According to r²SCAN, BaSnSb2S6 (C2/c, No. 15) has a total magnetic moment per atom of 0.00 μB per atom. According to r²SCAN+rVV10, Y4As2Se3 (Cmcm, No. 63) has a theoretical direct gap E_g^dir of 0.63 eV. At the r²SCAN+rVV10 level, Al2SnO5 (P-1) shows a theoretical E_gap of 3.83 eV. According to r²SCAN, MoMn4C2 (Cmcm, No. 63) has an enthalpy of formation of 0.01 eV/atom. At the r²SCAN+rVV10 level, NbP2Se7 (C2/m, No. 12) shows a cell volume per atom of 26.6 A^3/atom. According to HSE, ordered BaTe0.2S0.8 (P6_3/mmc, No. 194) has a theoretical E_gap of 2.10 eV. At the r²SCAN+U+rVV10 level, CuFe(CO3)2 (P-1) shows an enthalpy of formation of -1.42 eV/atom. According to r²SCAN, W5Si2 (I4/mmm, No. 139) has an enthalpy of formation of 0.11 eV/atom.